DFT results

MGGAC run on TiAuAl (No. 194), (11-20) surface plane, 8.8 Å film finished: WF = 4.69 eV